{"compound": "alpha-Ti", "system": "vacancy-assisted diffusion of substitutional Ru on Ti sites, path: the lowest for long-range travel", "method": "GGA-PBEsol", "remark": "a rival form or path lies close; this method missed its lab check", "activation energy for migration under hydrostatic strain, volume change -1.5% [eV]": 0.694, "activation energy for migration under hydrostatic strain, volume change +1.5% [eV]": 0.689, "hopping barrier for (001) biaxial strain of -2% [eV]": 0.678, "hopping barrier for (001) biaxial strain of +2% [eV]": 0.684, "minimum hopping barrier among orientations at ε = -1% under uniaxial stress σ ∥ [100] [eV]": 0.722, "minimum hopping barrier among orientations at ε = +1% under uniaxial stress σ ∥ [100] [eV]": 0.790}